First-principles data

formula  case  functional  density of states within about 0.2 eV of the Fermi level [states/eV per atom]
Sc₂RuIr  (110) slab, thickness t ≈ 9 Å  DFT (LDA)  0.867